{"formula": "reaction of MoOCl3 with Si2Cl6 to form MoO(SiCl3)Cl2 and SiCl4 in the gas phase", "xc": "CCSD(T)//ωB97X-D3(BJ)", "remark": "not checked against measurements", "reaction enthalpy at 298 K [kJ/mol]": -36.3}